DFT results

- CdAg2GeS4 in Pna21, no. 33, Ga_Cd, on 1 of 4 sublattice sites: DFT (LDA) (remark: doubtful: it includes the strain energy of another functional's geometry) energy of substitution 0.58 eV
- tetragonal tungsten trioxide in P4/nmm, no. 129, Te_W, on 1 of 8 sublattice sites: PET-OMAD-S (machine-learned potential) energy of substitution 7.12 eV
- chalcopyrite cadmium silicon phosphide, Ni_Si, on 1 of 8 sublattice sites: TM (remark: doubtful: it includes the strain energy of another functional's geometry) energy of substitution 2.14 eV
- zinc blende magnesium selenide in F-43m, no. 216, Hf_Mg, on 1 of 27 sublattice sites: DFT-PBEsol energy of substitution 3.04 eV
- BaI2O6 in C2/c, no. 15, La_Ba, on 1 of 4 sublattice sites: MS0 (remark: doubtful: it includes the strain energy of another functional's geometry) energy of substitution -0.05 eV
- IrGe4 in P3121, no. 152, In_Ge (site 2 of 3), on 1 of 24 sublattice sites: optB88-vdW (remark: doubtful: it includes the strain energy of another functional's geometry) energy of substitution 0.37 eV
- GaBP2 in P-4m2, no. 115, Bi_P, on 1 of 16 sublattice sites: SCAN (remark: doubtful: it includes the strain energy of another functional's geometry) energy of substitution 2.52 eV
- MoO2 in R3m, Se substituting for O (site 1 of 2), 1 in 24: rev-vdW-DF2 energy of substitution 2.68 eV
- Ga2AlAs3 in Cc, Sn substituting for As (site 3 of 3), 1 in 24: MS-PBEl (remark: doubtful: it includes the strain energy of another functional's geometry) energy of substitution 1.86 eV
- ordered Cd0.5Zn0.5O in P-4m2, no. 115, Hg_Zn, on 1 of 8 sublattice sites: DFT-r2SCAN energy of substitution 2.93 eV
- MgCd3Zn2O6 in R3, Al substituting for Mg, 1 in 4: DFT-PBEsol energy of substitution -1.19 eV
- In7MgSr2 in P-4m2, no. 115, Zn_In (site 2 of 5), on 1 of 28 sublattice sites: PET-OMat-S (machine-learned potential) energy of substitution 0.05 eV
- monoclinic zirconia, Au_Zr, on 1 of 8 sublattice sites: DFT-PBEsol energy of substitution 12.19 eV
- CuAgScY in P4mm, no. 99, Li_Cu, on 1 of 8 sublattice sites: DFT-HSE06 energy of substitution 0.77 eV
- C54 titanium disilicide, Sb_Ti, on 1 of 12 sublattice sites: r²SCAN+SOC (remark: doubtful: it includes the strain energy of another functional's geometry) energy of substitution 5.66 eV
- ZnN6 in P1, no. 1, P_N (site 5 of 8), on 1 of 24 sublattice sites: DFT-PBEsol (remark: doubtful: the cell isn't fully relaxed) energy of substitution 0.80 eV
- CV2 in P-3m1, no. 164, Sb_V, on 1 of 18 sublattice sites: PET-OMat-S (machine-learned potential) energy of substitution 3.91 eV
- PtS in P42/mmc, Cd substituting for Pt, 1 in 16: DFT-HSE06 (remark: doubtful: it includes the strain energy of another functional's geometry) energy of substitution 0.51 eV
- RhScLaSi2 in I-4m2, no. 119, Sn_Si, on 1 of 10 sublattice sites: DFT-PBEsol energy of substitution 0.66 eV
- SnAsTe3, P_As in a sheet, on 1 of 7 sublattice sites: DFT-PBEsol energy of substitution 0.37 eV
- Cu3Au-type InPt3, Ca_In, on 1 of 8 sublattice sites: DFT-r2SCAN (remark: doubtful) energy of substitution -0.77 eV
- Ti7WC6N2 in Pm, Mo substituting for Ti (site 1 of 7), 1 in 14: DFT-HSE06 energy of substitution 2.28 eV
- Hg3AsS4Br in P63mc, no. 186, Cu_Hg, on 1 of 12 sublattice sites: MACE-MPA-0 (machine-learned potential) energy of substitution 0.13 eV
- Pd2CaSb in Pnma, no. 62, Ta_Ca, on 1 of 8 sublattice sites: r²SCAN+SOC (remark: doubtful: it includes the strain energy of another functional's geometry) energy of substitution 3.12 eV
- Ga6NiCa in P4/mmm, no. 123, In_Ga (9-fold site), on 1 of 24 sublattice sites: PET-MAD-S 1.6 (machine-learned potential) energy of substitution 0.40 eV
- calcium hexafluoroplumbate in Fm-3m, no. 225, vanadium substituting for lead, on 1 of 4 sublattice sites: r²SCAN+rVV10 (remark: doubtful: the run may have ended in a false, metastable or unconverged electronic or spin state) energy of substitution -4.57 eV
- AlGaLa in P63/mmc, no. 194, In_Al, on 1 of 8 sublattice sites: DFT-HSE06 energy of substitution 0.08 eV
- BiTl2ScS4 in P2/m, no. 10, Cd_Bi, on 1 of 4 sublattice sites: DFT-PBEsol energy of substitution 0.31 eV
- 1T-silicon ditelluride, Cl_Te, on 1 of 18 sublattice sites: optPBE-vdW energy of substitution -1.42 eV
- manganese in I-43m, no. 217, Cd_Mn (site 3 of 4), on 1 of 29 sublattice sites: OFR2 (remark: doubtful: it includes the strain energy of another functional's geometry) energy of substitution 2.77 eV
- GaZnCu6 in P-6m2, no. 187, Au_Cu (site 1 of 2), on 1 of 18 sublattice sites: optB86b-vdW (remark: doubtful: it includes the strain energy of another functional's geometry) energy of substitution -0.03 eV
- stibnite antimony trisulfide in Pnma, no. 62, Mn_Sb (5-fold site), on 1 of 16 sublattice sites: r²SCAN+D3(BJ) energy of substitution -0.92 eV